Within PBEsol, the (110) face of rock-salt MgSe (slab thickness = 3.9 Å) (remark: doubtful: it includes the strain energy of another functional's geometry) is found to have a surface energy of 0.72 J m⁻². Within PET-OMat-S (machine-learned potential), the (010) face of Fe$_4$Ni (space group Fmmm) (slab thickness = 7.8 Å) is found to have a surface energy of 2.38 J m⁻². The (100) face of IrNiSi$_2$ (space group Pmn2$_1$) (slab thickness = 3.5 Å) was studied in MACE-MPA-0 (machine-learned potential) (remark: doubtful), where its surface energy equals 1.41 J m⁻². The (100) face of LaSi$_2$NbO$_8$ (space group I$\bar{4}$m2) (slab thickness = 3.5 Å) was studied in PBE, where its surface energy equals 0.70 J m⁻². Within RPBE, the (100) face of Li$_2$Bi$_2$Se$_3$S (space group Imm2) (slab thickness = 5.6 Å) (remark: doubtful: it includes the strain energy of another functional's geometry) is found to have a surface energy of 0.04 J m⁻². Within PBEsol, the (11$\bar{2}$0) face of CuPt-ordered GaP$_{0.5}$As$_{0.5}$ (space group R3m) (slab thickness = 5.9 Å) is found to have a surface energy of 0.81 J m⁻². Within SevenNet-l3i5 (machine-learned potential), the (100) face of D022-TiGa$_3$ (space group I4/mmm) (slab thickness = 5.6 Å) is found to have a surface energy of 1.22 J m⁻². The (11-20) surface of HfWVC3 (space group P3m1) (6.3 Å film) was studied in PET-OMAD-S (machine-learned potential), where its surface energy equals 3.10 J m⁻².